First-principles data

Calculations on cubic NaO12Pu3Rb4 (No. 229) with DFT-HSE06 yield a calculated energy gap of 2.30 eV.